Simulation summary

formula & system & theory & remark & heat of reaction at 298 K (ΔH) [eV] \\
\hline
the reaction Ru(EtCp)2(g) + 4 chd(g) → Ru(s) + 19/3 C6H6(g) + 6 H2(g) & chd: 1,3-cyclohexadiene & ωB97M-V with measured sublimation enthalpies & this method missed its lab check & -0.26 \\
reaction MoOCl3(g) + 3/2 HCHO(g) → Mo(s) + CO2(g) + 1/2 CO(g) + 3 HCl(g) & - & ωB97M(2) with measured sublimation enthalpies & the same calculation in ωB97M-V missed its lab check & -0.75 \\
reaction RuCp2(g) + AlH3(N(CH3)3)(g) → RuAl(s) + 2 CpH(g) + N(CH3)3(g) + 1/2 H2(g) & - & CCSD(T) with measured sublimation enthalpies and rev-vdW-DF2's formation energy of the solid & - & -0.65 \\
reaction Nb(N(CH3)2)5(g) + 2 SiHCl3(g) → NbSi2(s) + 5 CH3NCH2(g) + 1/2 H2(g) + 6 HCl(g) & - & CCSD(T) with measured sublimation enthalpies and rev-vdW-DF2's formation energy of the solid & - & 8.04 \\
reaction of gaseous MoCl4 with 4/3 Si3H8(g) to give solid MoSi2, 2 SiCl2(g) and 16/3 H2(g) & - & CCSD(T) with measured sublimation enthalpies and rev-vdW-DF2's formation energy of the solid & - & -3.01 \\
reaction Rh(CH2CHCH2)(CO)2(g) + 3/2 HCOOH(g) → Rh(s) + 3/2 CO2(g) + 3/2 C2H2(g) + 2 CO(g) + 5/2 H2(g) & - & CCSD(T) with measured sublimation enthalpies & - & 3.13 \\
the reaction Ni(iPr-dad)2(g) + AlI3(g) → NiAl(s) + 6 C2H2(g) + 4 HCN(g) + 13/2 H2(g) + 3 HI(g) & iPr-dad: 1,4-diisopropyl-1,4-diazabutadiene & ωB97M(2) with measured sublimation enthalpies and rev-vdW-DF2's formation energy of the solid & the same calculation in ωB97M-V missed its lab check & 21.97 \\
reaction Ni(tmeda)Cl2(g) + 3/2 Si2H6(g) → NiSi2(s) + tmeda(g) + SiCl2(g) + 9/2 H2(g) & tmeda: tetramethylethylenediamine & ωB97M(2) with measured sublimation enthalpies and rev-vdW-DF2's formation energy of the solid & the same calculation in ωB97M-V missed its lab check & -0.30 \\
reaction 2 NiCp2(g) + 2 SiHCl3(g) + 2 H2(g) → Ni2Si(s) + SiCl4(g) + 4 CpH(g) + 2 HCl(g) & - & CCSD(T) with measured sublimation enthalpies and rev-vdW-DF2's formation energy of the solid & - & -0.51 \\
reaction Co(acac)2(g) + 3 AlH(CH3)2(g) → CoAl(s) + 2 AlH2(CH3)(g) + 2 CH2CCHCCH(g) + 4 CO(g) + 17/2 H2(g) & acac: acetylacetonate & ωB97M-V with measured sublimation enthalpies and rev-vdW-DF2's formation energy of the solid & this method missed its lab check & 12.98 \\
reaction Ti(CH3)2Cp2(g) + 2/3 Si3H8(g) → TiSi2(s) + 12/5 CpH(g) + 52/15 H2(g) & - & ωB97M-V with measured sublimation enthalpies and rev-vdW-DF2's formation energy of the solid & this method missed its lab check & 0.13 \\
reaction IrH(PF3)4(g) + 1/16 chd(g) → Ir(s) + 4 PF3(g) + 3/8 CH4(g) & chd: 1,3-cyclohexadiene & CCSD(T) with measured sublimation enthalpies & - & 2.21 \\
the reaction Ni(Me-amd)2(g) → Ni(s) + 2 CH3NC(CH3)NCH2(g) + H2(g) & Me-amd: N,N'-dimethylacetamidinate & ωB97M-V with measured sublimation enthalpies & this method missed its lab check & 1.36 \\
reaction Ti(N(CH3)2)2Cl2(g) + 11/6 [AlCl3]2(g) + 9/2 H2(g) → Al3Ti(s) + 2/3 AlCl3(g) + 2 CH3NCH2(g) + 11 HCl(g) & - & ωB97M(2) with measured sublimation enthalpies and rev-vdW-DF2's formation energy of the solid & the same calculation in ωB97M-V missed its lab check & 15.64 \\
reaction Co(Me-amd)2(g) + 2/3 Si3H8(g) → CoSi2(s) + 2 CH3NC(CH3)NCH2(g) + 11/3 H2(g) & Me-amd: N,N'-dimethylacetamidinate & ωB97M-V with measured sublimation enthalpies and rev-vdW-DF2's formation energy of the solid & this method missed its lab check & -0.42 \\
the reaction Rh(CH2CHCH2)3(g) + 3 AlH(CH3)2(g) → RhAl(s) + 2 Al(CH3)3(g) + 3 CH3CHCH2(g) & - & ωB97M-V with measured sublimation enthalpies and rev-vdW-DF2's formation energy of the solid & this method missed its lab check & -5.90 \\